Calculated properties

When a 5-layer stack of WS2 in AbA CaC AcA CaC AcA stacking (stacking written from the bottom layer up, anion sites capitalized) is calculated with rev-vdW-DF2 (remark: not checked against measurements), the VBM relative to the vacuum level above is -5.366 eV and the conduction-band minimum (CBM) measured from the upper-surface vacuum level is -4.307 eV.
When a stack of MoSe2, WSe2 and WSe2 (bottom to top) in AbA BcB CbC stacking (stacking sequence read from the bottom up, capital letters denote anions, lattice-matched by strain) is calculated with rev-vdW-DF2 (remark: not checked against measurements), the VBM relative to the vacuum level above is -5.157 eV and the conduction-band minimum (CBM) measured from the upper-surface vacuum level is -4.106 eV.